compound & symmetry & case & theory & result \\
\hline
HgCd$_3$Se$_4$ & No. 215 & neutral V$_{\mathrm{Cd}}$ defect & r²SCAN+rVV10 & vacancy-induced Δμ$_{tot}$ 0.00 μB \\
HfZr$_2$O(010) surface & No. 52 & slab: large & DFT (r2SCAN) & adsorption energy E$_{ads}$ of H at the r2SCAN level -1.38 eV \\